- cubic CdS (110) with a hexagonal Cd (10-11) overlayer: r2SCAN+rVV10 with HSE06 band edges (remark: this method failed a lab check: a barrier's change between two metals on one substrate) electron injection barrier 0.30 eV, hole injection barrier 1.81 eV
- α-FeSi2/Si (111) contact, with segregated As: r2SCAN with HSE06 band edges (remark: this method failed its lab check) electron injection barrier 0.50 eV, hole injection barrier 0.62 eV
- YSi/H-terminated diamond (110) contact: r2SCAN interfacial energy γ 0.59 J/m2
- Mg substituting for Al, Ga or In at the In0.5Al0.5P/In0.5Ga0.5P(001) interface, 1.55×10¹⁴ atoms/cm²: r2SCAN interface segregation energy with respect to a bulk-like site in In0.5Ga0.5P 0.04 eV, interface segregation energy with respect to a bulk-like site in In0.5Al0.5P -0.12 eV, impurity energy difference (In0.5Al0.5P bulk minus In0.5Ga0.5P bulk) 0.15 eV
- GdSi2/Si (110) contact, with segregated S: r2SCAN with HSE06 band edges (remark: this method failed its lab check; 4f levels left out) electron injection barrier 0.73 eV, hole injection barrier 0.39 eV
- single-layer WSSe (S side down)/Mo (111) interface: r2SCAN+rVV10 with HSE06 band edges (remark: this method failed a lab check: a barrier's change between two contacts, against spectra) electron injection barrier 0.748 eV, hole injection barrier 1.182 eV
- amorphous Ti0.6Sc0.4O1.8/InAs interface: r2SCAN with hybrid band edges (remark: a learned potential made the glass; this method failed its lab check) ΔEc (barrier for electrons) 2.243 eV, ΔEv (barrier for holes) 2.469 eV
- tetragonal TeO2 (110)/scheelite-type CaZnF4 (112) interface: r2SCAN+rVV10 ideal work of separation 0.72 J/m2, minimum distance across the interface d_min 1.91 Å, interface dipole potential step ΔV -0.71 eV
- F-43m ZnS(111)A on P-3m1 La2O3(0001): r2SCAN+rVV10 ideal work of separation 1.25 J/m2, minimum distance across the interface d_min 2.03 Å, interface dipole potential step ΔV 1.07 eV
- Co (0001)/olivine-structured BeAl2O4 (100) interface: r2SCAN+rVV10 interfacial separation 1.94 Å
- tetragonal MoSi2 (110)/orthorhombic AgCuS (001) interface: r2SCAN+rVV10 (remark: this method failed a lab check: work of separation) ideal work of separation 2.12 J/m2
- tetragonal ZnSnP2 (101) with a bct In (101) overlayer: r2SCAN+rVV10 with HSE06 band edges (remark: this method failed a lab check: a barrier's change between two metals on one substrate) electron injection barrier 0.90 eV, hole injection barrier 0.82 eV
- Ir (111)/δ-MoN-structured MoN (10−11) interface: r2SCAN+rVV10 (remark: this method failed its lab check) ideal work of separation 3.76 J/m2, work of adhesion Wad (at most 2γ_metal) 3.76 J/m2, equilibrium contact angle 73 degrees
- amorphous B2Ca2O5 on GaN: dielectric-dependent PBE0 (remark: a learned potential made the glass) computed energy gap of the insulator 7.247 eV
- monoclinic Cu2SiS3 (010)/B3 AlSb (110): r2SCAN+rVV10 with HSE06 band edges ΔEv (film relative to the substrate) -0.30 eV, ΔEc (film relative to the substrate) 0.65 eV
- cubic PtAl (100)/bixbyite Ho2O3 (100) interface: r2SCAN+rVV10 minimum distance across the interface d_min 1.75 Å, interface dipole potential step ΔV 0.54 eV
- rhombohedral Ti5Al2C3 (0001)/hexagonal CdS (10-10) interface: r2SCAN+rVV10 (remark: this method failed a lab check: work of separation) ideal work of separation 2.62 J/m2
- crystalline RuW electrode on amorphous Al2O3, with 4.5 interfacial O atoms per nm²: r2SCAN with HSE06 band edges (remark: a learned potential made the glass; doubtful) hole injection barrier 3.674 eV
- Zn (0001)/Zr-terminated orthorhombic perovskite-structured SrZrO3 (101) interface: r2SCAN+rVV10 with HSE06 band edges electron injection barrier 1.97 eV
- MgY/β-Ga2O3 (100) contact: r2SCAN with HSE06 band edges (remark: this method failed its lab check) electron injection barrier 0.09 eV, hole injection barrier 4.10 eV
- Al0.375Ga0.625As0.9375P0.0625/AlGaAs (Al content 81.25%) heterojunction, pseudomorphic on GaAs(001): HSE06 + spin-orbit coupling ΔEc (second layer relative to the first layer) -0.127 eV, ΔEv (first layer relative to the second layer) 0.235 eV, computed band gap Eg of the first layer 1.858 eV, computed band gap Eg of the second layer 1.967 eV
- cubic InAs (100)/chalcopyrite CuInTe2 (001), lattice match 2: HSE06 (remark: not checked against measurements) ΔEv (film relative to the substrate) -0.63 eV, ΔEc (film relative to the substrate) -1.18 eV
- Ca2In on GaN(000-1): r2SCAN with HSE06 band edges (remark: this method failed its lab check) electron injection barrier 0.92 eV, hole injection barrier 2.23 eV
- orthorhombic ZnAs (010)/rhombohedral ZnSnF6 (01-12) interface: r2SCAN+rVV10 ideal work of separation 0.27 J/m2, minimum distance across the interface d_min 2.16 Å, interface dipole potential step ΔV -0.86 eV
- hexagonal TaB2 (0001)/Cu3Au-type NbIr3 (111) interface: r2SCAN+rVV10 ideal work of separation 5.92 J/m2, minimum distance across the interface d_min 2.51 Å, contact potential difference Φ(film) − Φ(substrate) -0.46 eV
- HfB2 on α-Ga2O3(0001): r2SCAN interfacial energy γ -1.52 J/m2
- CuPd(110) on YF3(001) (β-YF3 structure): r2SCAN+rVV10 with HSE06 band edges electron injection barrier 4.75 eV
- HgMgS (Hg content 50%)/GeSn (Sn content 6.25%) heterojunction, pseudomorphic on Al0.625Ga0.375As(110): HSE06 + spin-orbit coupling ΔEv (first layer relative to the second layer) -1.911 eV, computed band gap Eg of the first layer 2.013 eV, computed band gap Eg of the second layer 0.499 eV
- hexagonal ZnS (10-10) [4H polytype]/orthorhombic Sb2Se3 (100) interface: r2SCAN+rVV10 ideal work of separation 0.28 J/m2, minimum distance across the interface d_min 2.51 Å, interface dipole potential step ΔV 0.72 eV
- Ag (001)/ZrO2 (001) (baddeleyite type) interface: r2SCAN+rVV10 with HSE06 band edges electron injection barrier 1.11 eV
- tetragonal CuAl2 (110)/delafossite PtCoO2 (0001) interface: r2SCAN+rVV10 ideal work of separation 6.62 J/m2, minimum distance across the interface d_min 2.48 Å, contact potential difference Φ(film) − Φ(substrate) -0.70 eV
- cubic ZrN (100)/rhombohedral IrF3 (01-12) interface: r2SCAN+rVV10 (remark: this method failed a lab check: work of separation) ideal work of separation 2.65 J/m2